DFT results

| crystal | system | functional | remark | C_Q(¹¹⁵In) [MHz] |
|---|---|---|---|---|
| a-InGaO (In:Ga = 1:1) | In atom (bonded to 5 O at 2.04 to 2.24 Å), defect-free, quenched sample 6 | r2SCAN with semicore states | such values missed their lab check, which had only other elements; a learned potential made the glass | 338 |